Formula, Symmetry, Case, experiment, Method, Remark, Total magnetic moment per atom [Bohr magnetons per atom]
vanadium lead oxide (VPbO2), R-3m, "under uniaxial strain of +2% in the [11-20] direction, other dimensions fixed", -, optB88-vdW, -, 0.45
silver chromium bismuth fluoride (AgCr2BiF8), I422, -, -, hybrid DFT (HSE06), -, 0.67
Ti-V-W compound Ti2VW, Fm-3m, -, -, DFT (LDA), -, 0.00
Fe7Co, Im-3m, -, -, hybrid DFT (HSE06), -, 2.72
Sc-Fe-Ru compound Sc2FeRu, P4/mmm, -, -, DFT (r2SCAN), -, 0.39
yttrium manganese germanide (YMn2Ge2), I4/mmm, -, -, DFT-PBEsol, -, 0.77
Li2NiO2, R-3m, -, -, rev-vdW-DF2, -, 0.40
C38-type manganese aluminum germanide, -, -, saturation moment per atom 0.567 μB (Cu2Sb type), rev-vdW-DF2, -, 0.59
Heusler MnCo2Ti, Fm-3m, on the lattice of MnCo2Sn, -, DFT (LDA), -, 1.22
RbOsF6, R-3, on the lattice of KOsF6, -, DFT (r2SCAN), -, 0.38
BaNi2Sn2O7, I4/mmm, -, -, DFT-PBEsol, not the ground state, 0.31
Co-Ru-Au compound CoRuAu2, I-4m2, in the unit cell of RuRhAu2, -, DFT (r2SCAN), -, 1.06
CrGeF6, P-1, in the unit cell of CuGeF6, -, DFT (LDA), -, 0.50
lead scandium ruthenium oxide (PbSc2RuO6), R3, +2% biaxial strain parallel to (0001), -, DFT (LDA), -, 0.20
VInSbF6, P3, +1% biaxial strain parallel to (0001), -, rVV10, -, 0.33
Mn-Au compound MnAu5, Cmmm, in the unit cell of MnPd5, -, DFT (LDA), -, 0.67
Mn-In-Cd compound MnInCd, Pmmm, in the unit cell of MnInAl, -, hybrid DFT (HSE06), -, 0.00
InPbCrF6, P3, -, -, rVV10, -, 0.33
Re-Fe-In compound ReFe2In, Fm-3m, -, -, PBEsol+SOC, -, 0.54
La-Co-Zn compound LaCoZn, P-6m2, in the unit cell of LaIrZn, -, WC, -, 0.00
D019 WCo3, P63/mmc, "-3% biaxial strain in the (0001) plane, other dimensions held", -, DFT (LDA), -, 0.00
magnesium vanadium oxide (MgVO3), Cmcm, +1.6% biaxial strain parallel to (100), -, hybrid DFT (HSE06), -, 0.20
Mn-Pt compound MnPt5, Cmmm, +1% biaxial strain parallel to (010), -, hybrid DFT (HSE06), -, 1.02
Y-Ti-Al compound YTi5Al4, P4/mmm, in the unit cell of YSc5Al4, -, r²SCAN+D3(BJ)-ATM, -, 0.56